Co2GeLi(110) surface (space group Fm-3m), Co2GeLi termination above Co2GeLi by DFT-r2SCAN -> surface energy 1.59 J/m2
ordered NiGe0.5Si0.5(110) surface (space group Pmc2_1), GeSi termination above 2 Ni by DFT-r2SCAN -> surface energy 1.46 J/m2